Calculated properties

## ZrFe<sub>6</sub>SiGe<sub>5</sub> (space group P-6m2)
TPSS results
remark: doubtful: it includes the strain energy of another functional's geometry
alloy formation enthalpy from the P6/mmm parent compounds ZrFe<sub>6</sub>Ge<sub>6</sub> and ZrFe<sub>6</sub>Si<sub>6</sub>: -9.432 meV per atom